DFT results

Task: estimate the RPBE result for pseudomorphic silver on rhodium (100) (remark: the same calculation in r2SCAN+rVV10 missed its lab check on wetting).
Answer: energy change per atom on transferring metal from its unstrained bulk to monolayer 1 (negative when it wets) -0.36 eV, incremental formation energy per atom of layer 2 vs. unstrained bulk metal 0.07 eV, incremental formation energy per atom of layer 3 vs. unstrained bulk metal 0.10 eV, γ(1 ML/substrate) − γ(bare substrate), with μ_metal = E_bulk -0.77 J/m², −E_ads per atom for the first monolayer, relative to free atoms (positive = bound) 2.37 eV and energy of the substrate-capped first monolayer relative to the uncapped overlayer, per film atom 1.03 eV